With r2SCAN on HSE06 geometries, we obtain for a phosphorus–bismuth defect pair (P<sub>Ge</sub>–Bi<sub>Ge</sub>) in diamond-cubic Ge (at the measured lattice, charge +1, spin 1/2, about Cs symmetry, nucleus: Ge with 4 Ge at 2.44 to 2.45 Å, 8.35 Å from the atom with the most spin, mean of 2 alike) (remark: this charge is never the stable one; the isotropic part lacks core polarization) an isotropic ⁷³Ge hyperfine coupling a of -16.9 MHz and an axial ⁷³Ge hyperfine coupling b (A∥ = a + 2b) of -0.76 MHz.

Calculations on a silicon–arsenic defect pair (Si<sub>Ge</sub>–As<sub>Ge</sub>) in tetragonal GeO<sub>2</sub> (charge 0, spin 1/2, about C2v symmetry, nucleus: Ge with 6 O at 1.86 to 1.91 Å, 3.48 Å from the atom with the most spin, mean of 2 alike) with r2SCAN on HSE06 geometries (remark: this charge is never the stable one; the isotropic part lacks core polarization) yield an isotropic ⁷³Ge hyperfine coupling a of -23.0 MHz and an axial ⁷³Ge hyperfine coupling b (A∥ = a + 2b) of -0.25 MHz.